Formula; Symmetry; System; Functional; Remark; Result
Mg₅CdS₆; -; (010)-oriented film, about 11 Å thick ({110} on the underlying cubic axes); SG4; -; calculated band gap 1.53 eV
SrTe; P6₃/mmc; -; DFT (PBEsol); -; mean atomic volume 36.7 Å³/atom
Li₃TiCo₈Si₄; Pm3̄m; -; DFT (r2SCAN); doubtful: it includes the strain energy of another functional's geometry; alloy formation enthalpy from the Fm3̄m parent compounds TiCo₂Si and LiCo₂Si -8.107 meV/atom
Mn3Co2Te6; R-3; -; DFT (LDA); -; "electronic density of states near the Fermi level (within about 0.4 eV) 0.868 states/eV per atom; DOS spin polarization near EF -16.10 %; maximum site-projected spin moment 2.997 Bohr magnetons"